With r²SCAN+rVV10, we obtain for the reaction [C2H5S]* + MoCl5 → Cl* + [C2H5S]MoCl4 at a full inhibitor layer of ethanethiol (bound by EtSH + OH* → C2H5S* + H2O; 4.5 per nm²) on a-Al2O3 (7.2 OH/nm²) (in-plane cell area 1.11 nm²) (remark: not checked against measurements; one patch of a glass that a learned potential made; the slab has a lower form) a reaction energy to the adsorbed products, relative to the separated reactants of -1.21 eV and a net reaction energy with reactants and products at infinite separation of -0.83 eV.